{"compound": "amorphous In-Ga-Zn oxide (In:Ga:Zn = 2:1:3)", "system": "O atom (bonded to 2 In, 1 Ga and 1 Zn; 3.02 Å from the defect) at interstitial H (charge -1; as a hydroxyl; nearest metals Zn at 2.5 Å, Zn at 2.5 Å, In at 2.7 Å, Ga at 2.7 Å and Zn at 3.2 Å)", "method": "DFT-r2SCAN", "remark": "not checked against measurements; a learned potential made the glass; it may ionize in a larger cell; metals trap two of the electrons, and in HSE06 such forms are almost never as stable as charge +1; without the cell's charged background, about 0.2 eV higher per unit of positive charge; with the core hole its sign may differ", "initial-state O 1s core-level shift (CLS) from the mean O binding energy in the defect-free film [eV]": 0.01, "initial-state O 1s core-level binding energy shift relative to the same atom in the defect-free structure [eV]": -0.35}
{"compound": "alpha-Al₂O₃", "system": "Fᵢ, q = +1, defect density 1×10²⁰ cm⁻³, without phonon-carrier scattering, orientational average", "method": "PBEsol (partly with r2SCAN force constants) + T-matrix and Boltzmann transport", "remark": "the same calculation in r2SCAN missed its lab check on dopants that give free carriers; the defect's scattering is probably a little low; may not be converged in the phonon mesh", "phonon thermal conductivity at 300 K including only the defect's force-constant perturbation and not its mass [W/mK]": 28.5}
{"compound": "amorphous indium-zinc oxide (1:2 In:Zn)", "system": "O atom (bonded to 4 Zn; 3.91 Å from the defect) at an O vacancy with one H 3.9 Å away (charge -1; as H on metal; the missing O was bonded to 1 In and 3 Zn; the metals nearest to the vacant site are In at 1.7 Å, Zn at 1.8 Å, In at 2.4 Å, In at 2.5 Å and Zn at 3.2 Å)", "method": "DFT-r2SCAN", "remark": "such values missed their lab check; a learned potential made the glass; it may ionize in a larger cell; metals trap two of the electrons, and in HSE06 such forms are almost never as stable as charge +1; includes a lasting rearrangement of the glass", "oxygen-17 quadrupolar coupling C_Q [MHz]": -3.09, "quadrupole asymmetry parameter η": 0.85}
{"compound": "Ru substitution for Si at the (101) TB of C54 TiSi₂", "system": "one impurity atom per 0.80 nm², a being the shortest cell edge and c the longest", "method": "DFT-PBEsol", "remark": "not checked against measurements", "ΔE_seg for the lowest-energy segregation site, bulk TiSi₂ substitutional reference (negative = attractive) [eV]": -0.89}
{"compound": "amorphous-phase SrTiO₃", "system": "reaction Sr-O + H2 → Sr-H + H-O of one molecule with one Sr-O bond, at one typical 2.36 Å bond of the attacked SrO8 unit, leaving-group O attached to 1 Ti and 3 Sr, its other bonds at 102°, 110° and 118° to this one", "method": "r2SCAN+rVV10", "remark": "a learned potential made the glass; other bonds change too; reducing the cations instead may be far more favourable; the attacked bond doesn't fully break", "zero-point energy correction to the transition-state energy relative to the free gas and the empty glass [eV]": 0.16, "change in zero-point energy on reaction (from the free molecule and the empty glass) [eV]": 0.13}
{"compound": "the gas-phase ligand exchange PtHCl(CO)2 + BH3 → PtH2(CO)2 + BH2Cl", "method": "PBE0-D3(BJ)//ωB97X-D3(BJ)", "remark": "not checked against measurements", "molar reaction enthalpy ΔrH at T = 298 K [kJ/mol]": -59.3}
{"compound": "amorphous Ga-Zn oxide (Ga:Zn = 1:5)", "system": "O atom (bonded to 1 Ga and 2 Zn; to 1 Ga and 3 Zn without the defect; 3.77 Å from the defect) at interstitial H (charge -1; as a hydroxyl; nearest metals Zn at 2.4 Å, Zn at 2.6 Å, Zn at 2.7 Å, Zn at 2.7 Å and Zn at 2.7 Å)", "method": "HSE06 on r2SCAN geometries", "remark": "such values missed their lab check; a learned potential made the glass; metals trap two of the electrons, and in HSE06 such forms are almost never as stable as charge +1; includes a lasting rearrangement of the glass", "oxygen-17 quadrupolar coupling C_Q [MHz]": 4.44}
{"compound": "the reaction CH3CH2CH2C* → CH3CH2CHC* + H* on Co/Si-terminated CoSi2(110)", "method": "r2SCAN+rVV10//rev-vdW-DF2", "remark": "the same calculation in rev-vdW-DF2 missed its lab check", "forward barrier Ea,fwd, referenced to the adsorbed reactant [eV]": 0.86}
{"compound": "amorphous 2:3:1 indium-gallium-zinc oxide", "system": "H on metal at an O vacancy holding one H (charge +1)", "method": "HSE06 on r2SCAN geometries", "remark": "such values missed their lab check, which had only other elements; a learned potential made the glass; some sites include a lasting rearrangement of the glass", "magnitude of the ²H NQCC C_Q, 24-site average [MHz]": 0.067, "²H nuclear quadrupole coupling constant C_Q (absolute value, minimum over 24 sites) [MHz]": 0.026, "unsigned quadrupolar coupling C_Q of the ²H nucleus, greatest value among 24 sites [MHz]": 0.102, "site-to-site variation in the absolute ²H quadrupole coupling constant C_Q (1σ, 24 sites) [MHz]": 0.019, "mean absolute value of C_Q(H-2) over the 3 sites bonded to 2 Ga [MHz]": 0.076, "²H quadrupole coupling constant magnitude C_Q averaged over the 15 sites where the ²H bonds to 1 In and 1 Ga [MHz]": 0.073}
{"compound": "reaction Ni(CH2CHCH)* → Ni* + CH2CHCH* on Ni-terminated δ-Ni2Si(100) (axes b < a < c) precovered with 8.6 SiCl per nm²", "system": "surface cell area 1.05 nm²", "method": "harmonic transition-state theory on optB88-vdW//rev-vdW-DF2", "remark": "the same calculation in rev-vdW-DF2 missed its lab check on clean surfaces' barriers; the layer rearranges into a higher form than its reference, and a lower one may exist; the layer has a lower arrangement that the search missed; the barrier may be far too high, as the path may not begin at the reactant's lowest pose; the saddle has no imaginary mode on a rigid slab", "base-10 logarithm of the forward reaction rate constant in s⁻¹ at 200 °C": -13.4, "base-10 logarithm of the forward reaction rate constant in s⁻¹ at 300 °C": -8.8, "base-10 logarithm of the forward reaction rate constant in s⁻¹ at 400 °C": -5.6}
{"compound": "the reaction Ir(C2H4)2(Cp)* + O* → Ir(cyclo[CCHCHCHCH])(C2H4)2* + OH* on Ir(211)", "method": "rev-vdW-DF2", "remark": "this method puts whole depositions too far uphill; an adsorbate's ring lies on the surface, and has nearly left its metal", "ΔE of reaction with adsorbates at infinite separation [eV]": -0.45}
{"compound": "OH-terminated α-cristobalite SiO₂(101) with 4.9 OH nm⁻² as single silanols", "system": "reaction Si-O-H* + SiH3(NiPr2) → Si-O-SiH3* + HNiPr2 (next cycle's ligand exchange; following O-H* + SiCl4 → O-SiCl3* + HCl and then O-SiCl3* + H2O → O-SiCl2(OH)* + HCl and then O-SiCl2(OH)* + H2O → O-SiCl(OH)2* + HCl and then O-SiCl(OH)2* + H2O → O-Si(OH)3* + HCl; the grafted Si is bonded to one O of the surface), 1.63 nm² supercell", "method": "r2SCAN+rVV10", "remark": "the saddle covers only part of the step", "saddle-point distance R(H···N) of the bond formed in the reaction [Å]": 1.04, "saddle-point distance R(Si···O) of the bond formed in the reaction [Å]": 2.43, "saddle-point distance R(H···O) of the bond formed in the reaction [Å]": 1.04, "transition-state O-H bond length, shorter of the two bonds broken [Å]": 1.50, "interatomic O-H distance at the TS for the longer of two bonds that break [Å]": 1.71, "saddle-point distance R(Si···N) of the bond broken in the reaction [Å]": 1.86}